Formula	Symmetry	Theory	Rashba-like share of the spin pattern at the bottom of the conduction band (r2SCAN meta-GGA) [%]	ΔE_valley (VBM, r2SCAN) [meV]
LuAcSe3	Pnma	r2SCAN with spin-orbit coupling	0.00	0.000